First-principles data

rVV10 predicts that MnAl (manganese aluminum) [P4/mmm] has a calculated band gap of 0.0 eV.
DFT-r2SCAN gives ordered NbZr0.5Ti0.5N2 [P3m1] a resistivity from phonons at 300 K (in the basal plane) of 80.89 μΩ cm, a resistivity from phonons at 300 K (along c) of 49.86 μΩ cm, an electron-phonon coupling constant λ of 0.541 and an electrons' mean free path at 300 K of 3.495 nm.
DFT-HSE06 predicts that Ga4C3 [R-3m] has a calculated band gap of 1.1 eV.
DFT-PBEsol gives HfYZr2 [P4/mmm] a volume of 24 Å³/atom.
rev-vdW-DF2 gives HfWGe2Si2 [P4mm] (remark: doubtful: it includes the strain energy of another functional's geometry) a formation energy of -0.2 eV/atom.
DFT-PBEsol gives CsKAl2Pb2 [P4mm] a lowest optical phonon at the zone centre (negative if imaginary) of 24.85 cm⁻¹.
DFT-HSE06 gives AuCd5Pd2 [Cmmm] a volume of 18 Å³/atom.
HISS gives LuO3Y [Pnma] (+3% biaxial strain in the (001) plane) a calculated band gap of 6.8 eV.